According to PBE+U, CoSO4 [Cmcm, No. 63] (ferromagnetic) has a magnetic moment per atom of 0.50 μB/atom.